Simulation summary

When tetragonal K2LiOCl (space group P4/mmm) is calculated with DFT-r2SCAN, the conduction-band density-of-states effective mass is 0.47 mₑ, the effective density of states at the conduction band edge at 300 K is 8.2e+18 cm⁻³, the energy separation to the next conduction band is 2.11 eV, the hole effective mass mp* is 2.2 mₑ, the hole density-of-states effective mass is 5.6 mₑ and the valence band effective density of states Nv at 300 K is 3.3e+20 cm⁻³. We ran DFT-r2SCAN on trigonal thallium neptunium molybdenum oxide TlNpMoO6 (space group P-31c) and found that its conduction-band density-of-states effective mass is 3.5 mₑ, its effective density of states at the conduction band edge at 300 K is 1.6e+20 cm⁻³, its ΔE to next CB (same spin) is 0.02 eV, its E_CBM(opposite spin) − E_CBM is 0.25 eV, its hole effective mass mp* is 13 mₑ and its hole density-of-states effective mass is 9.2 mₑ. We ran r2SCAN+rVV10 on rhombohedral CuSe3I (space group R-3m) and found that its conduction-band density-of-states effective mass is 0.99 mₑ, its effective density of states at the conduction band edge at 300 K is 2.5e+19 cm⁻³, its energy separation to the next conduction band is 0.31 eV, its hole effective mass mp* is 3.5 mₑ, its hole density-of-states effective mass is 5.9 mₑ and its valence band effective density of states Nv at 300 K is 3.6e+20 cm⁻³. We ran DFT-r2SCAN on monoclinic BaTeF6 (space group P21/c) and found that its conduction-band density-of-states effective mass is 5.9 mₑ, its effective density of states at the conduction band edge at 300 K is 3.6e+20 cm⁻³, its energy separation to the next conduction band is 0.00 eV, its hole effective mass mp* is 3.4 mₑ, its hole density-of-states effective mass is 3.7 mₑ and its valence band effective density of states Nv at 300 K is 1.8e+20 cm⁻³. We ran r2SCAN+U on alpha-MnO(OH) and found that its conduction-band density-of-states effective mass is 5.2 mₑ, its effective density of states at the conduction band edge at 300 K is 2.9e+20 cm⁻³, its ΔE to next CB (same spin) is 0.00 eV, its hole effective mass mp* is 4.5 mₑ, its hole density-of-states effective mass is 5.3 mₑ and its valence band effective density of states Nv at 300 K is 3e+20 cm⁻³. We ran DFT-r2SCAN on K2NaScO3 (space group Cmme) and found that its conduction-band density-of-states effective mass is 0.48 mₑ, its effective density of states at the conduction band edge at 300 K is 8.4e+18 cm⁻³, its energy separation to the next conduction band is 1.57 eV, its hole effective mass mp* is 8.6 mₑ, its hole density-of-states effective mass is 13 mₑ and its valence band effective density of states Nv at 300 K is 1.1e+21 cm⁻³. When tetragonal barium magnesium hydride BaMg2H6 (space group P4/mmm) is calculated with DFT-r2SCAN, the conduction-band density-of-states effective mass is 0.40 mₑ, the effective density of states at the conduction band edge at 300 K is 6.5e+18 cm⁻³, the energy separation to the next conduction band is 1.02 eV, the hole effective mass mp* is 0.72 mₑ, the hole density-of-states effective mass is 1.3 mₑ and the valence band effective density of states Nv at 300 K is 3.7e+19 cm⁻³. We ran DFT-r2SCAN on TbDyAg2O4 (space group P-3m1) and found that its conduction-band density-of-states effective mass is 0.64 mₑ, its effective density of states at the conduction band edge at 300 K is 1.3e+19 cm⁻³, its energy separation to the next conduction band is 1.08 eV, its hole effective mass mp* is 2.4 mₑ, its hole density-of-states effective mass is 12 mₑ and its valence band effective density of states Nv at 300 K is 1.1e+21 cm⁻³. We ran r2SCAN+U on orthorhombic yttrium tungsten oxide Y3WO7 (space group C2221) and found that its conduction-band density-of-states effective mass is 0.73 mₑ, its effective density of states at the conduction band edge at 300 K is 1.6e+19 cm⁻³, its ΔE to next CB (same spin) is 0.37 eV, its E_CBM(opposite spin) − E_CBM is 0.44 eV, its hole effective mass mp* is 3.7 mₑ and its hole density-of-states effective mass is 3.4 mₑ. When monoclinic sodium yttrium plutonium sulfide Na3Y2PuS6 (space group C2/m) is calculated with DFT-r2SCAN, the conduction-band density-of-states effective mass is 13 mₑ, the effective density of states at the conduction band edge at 300 K is 1.2e+21 cm⁻³, the ΔE to next CB (same spin) is 0.00 eV, the E_CBM(opposite spin) − E_CBM is 0.55 eV, the hole density-of-states effective mass is 15 mₑ and the valence band effective density of states Nv at 300 K is 1.5e+21 cm⁻³. Experiment gives CuO (monoclinic, C2/c) a hole mass of 0.5 m_e (polycrystal, 4.2 K, polaron mass, photoexcited holes, 35 GHz, cyclotron resonance). We ran DFT-r2SCAN on CuO (space group I4/m) and found that its conduction-band density-of-states effective mass is 1.9 mₑ, its effective density of states at the conduction band edge at 300 K is 6.6e+19 cm⁻³, its ΔE to next CB (same spin) is 0.68 eV, its hole effective mass mp* is 1.8 mₑ, its hole density-of-states effective mass is 3.8 mₑ and its valence band effective density of states Nv at 300 K is 1.9e+20 cm⁻³. When monoclinic PrSbO4 (space group P21/c) is calculated with DFT-r2SCAN, the conduction-band density-of-states effective mass is 0.48 mₑ, the effective density of states at the conduction band edge at 300 K is 8.2e+18 cm⁻³, the energy separation to the next conduction band is 0.83 eV, the hole effective mass mp* is 4.7 mₑ, the hole density-of-states effective mass is 8.6 mₑ and the valence band effective density of states Nv at 300 K is 6.3e+20 cm⁻³.